Calculated properties

BaSrSi in #216 / PBEsol / energy of formation -0.32 eV per atom
ThCr2Si2-type LaNi2As2, (001)-plane biaxial strain: -1.5% / r²SCAN / volume 17.3 Å³ per atom
TaNbTe2 in #189 / PBEsol / volume 20.9 Å³ per atom
Ba2CoSi in #160 / PET-OMat-S (machine-learned potential) / lowest optical phonon at the zone centre (negative if imaginary) 44.00 cm⁻¹
Al6PAs5 in P-4m2, at 4 GPa / r²SCAN / lattice constant a 3.929 Å / lattice constant c 16.66 Å / density 3.663 g/cm³ / mean distance to the nearest neighbour 2.401 Å / shortest distance from As to its first shell of neighbours 2.414 Å / longest distance from As to its first shell of neighbours 2.416 Å
SrAu2Zn in #166, using the SrRh2Zn cell parameters / r²SCAN (remark: without LO-TO splitting) / top optical phonon 191 cm⁻¹
CoAsO4 in #12, at a pressure of 6 GPa / r2SCAN+D3(BJ) (remark: without LO-TO splitting) / top optical phonon 708 cm⁻¹
V2SSeTe2 in #156 / r2SCAN+rVV10 / density of states within about 0.2 eV of the Fermi level 0.666 states/eV per atom / spin polarisation near the Fermi level 78.79 % / largest spin moment on one atom 1.439 μB
Rb2TiBr4I2 in #12 / AM05 (remark: doubtful) / mean electron mass 2.09 electron masses
Sc2FeRuIn2 in #38 / PBEsol / lowest optical phonon at the zone centre (negative if imaginary) 109.9 cm⁻¹
Na2RaSnSe4 in I-42m / mBEEF / hole mass (harmonic mean over directions) 1.242 m_e
NaLi2YP2 in P-3m1, on the lattice of NaLi2AcP2 / PBEsol (remark: without LO-TO splitting) / top optical phonon 376 cm⁻¹